First-principles data

Crystal; Symmetry; Method; Result
Sc2Pd5Pt; Pbam; r²SCAN; resistivity–mean free path product along the worst axis 14.1 ×10⁻¹⁶ Ω m²
MnNp2N3; Immm; r²SCAN; "resistivity–mean free path product along the worst axis 60.0 ×10⁻¹⁶ Ω m²; charge-current spin polarization P_j 5 %"